Calculated properties

r²SCAN predicts that Li occupying an interstitial site at the (11-20)-plane prismatic SF in GaN in P6_3mc, #186 (fault vector 1/2[1-101], defect charge q = +1) (remark: not checked against measurements) has a defect–fault interaction energy at the energetically preferred fault site, negative if attractive of -0.911 eV.